DFT results

With TASK, we obtain for LiNaCO3 (P-62m) a theoretical widest gap near the Fermi level of 6.542 eV and a theoretical gap between filled and empty levels of 6.542 eV.
Calculations on Rh6MnCr (P4/mmm) with r2SCAN yield a volume of 14 Å³/atom.
With r2SCAN, we obtain for C on the N site (site 1 of 2) in 413 MAX phase AlTi4N3 (4.17% C) a lattice constant a of 2.979 Å, a lattice constant c of 23.44 Å, a mean distance from the doped site to its 6 nearest neighbours of 2.123 Å and a change in volume per atom of 0.097 %.
Calculations on a (100) slab of MgFr2F4 (I4/mmm) (6.3 Å film) with PBEsol yield an electron affinity of 1.6 eV.
Calculations on a (11-20) slab of HfBe2 (P6/mmm) (9.4 Å film) with LDA yield a density of states within about 0.2 eV of the Fermi level of 0.978 states/eV per atom.
With PBEsol, we obtain for the (001) surface of BeP2 (C2/c) (11.2 Å film) an electron affinity of 3.9 eV.
Calculations on a (010) slab of Al2NiRu2Nb (Amm2) (4.2 Å film) with PBEsol yield a work function of 4.7 eV.
With PBEsol, we obtain for LaRhGe (P63/mmc) a formation energy of -0.9 eV/atom.
With r2SCAN+SOC, we obtain for a neutral Au vacancy in Zr3Pt2AuAl3 (P31m) (54-atom cell) a density of states within about 0.4 eV of the Fermi level of 0.518 states/eV per atom.
With PBEsol, we obtain for a (010) slab of imiterite (HgAg2S2) (15.7 Å film) a theoretical band gap of 0.4 eV.
With r2SCAN+D3(BJ), we obtain for Si on the Ge site (site 2 of 2) in HfGe3O8 (P2/m) (1 in 12) a substitution energy of -2.7 eV.
Calculations on InMgCa (Pnma) with AM05 yield a formation energy of -0.3 eV/atom.